Mg$_2$TiSiN$_4$ [Pmn2$_1$, no. 31] (under biaxial strain of +1.5% in the (001) plane, other dimensions fixed) was studied in PET-MAD-S 1.6 (machine-learned potential), where its E$_{strain}$ equals 5.927 meV atom⁻¹ and its average in-plane stress (tensile positive) equals 5.338 GPa.
Within GFN1-xTB (tight binding), 2H graphite (carbon) (strained +1.5% in shear between [11$\bar{2}$0] and [0001]) is found to have an E$_{strain}$ of 0.005 meV atom⁻¹ and a shear stress component of 0.018 GPa.
Ni$_3$AuIn$_2$ [P6/mmm, no. 191] (under biaxial strain of -2.4% in the (0001) plane, other dimensions fixed) was studied in PET-OMat-S (machine-learned potential), where its E$_{strain}$ equals 18.11 meV atom⁻¹ and its average in-plane stress (tensile positive) equals -7.592 GPa.
Within MS2, rhombohedral lanthanum cobalt oxide (biaxial ε$_∥$ = -0.5%, (0001) plane) is found to have an E$_{strain}$ of 0.762 meV atom⁻¹ and an average in-plane stress (tensile positive) of -1.815 GPa.
B1 strontia (biaxial ε$_∥$ = +2%, (110) plane) was studied in SCAN, where its E$_{strain}$ equals 8.049 meV atom⁻¹ and its average in-plane stress (tensile positive) equals 3.682 GPa.
C$_{10}$H$_7$N$_3$ [P$\bar{1}$, no. 2] (biaxial ε$_∥$ = -1.2%, (010) plane) was studied in rVV10, where its E$_{strain}$ equals 0.242 meV atom⁻¹ and its average in-plane stress (tensile positive) equals -0.314 GPa.
SnGe4Se5 [C2/m] (+0.5% uniaxial strain along [100]) was studied in PBEsol, where its E$_{strain}$ equals 0.115 meV atom⁻¹ and its σ (uniaxial, tension positive) equals 0.373 GPa.
Within optB88-vdW, CsRbPtH4 [I-4m2] (+2% uniaxial strain along [100], other dimensions held) is found to have an E$_{strain}$ of 0.507 meV atom⁻¹ and a σ (uniaxial, tension positive) of 0.363 GPa.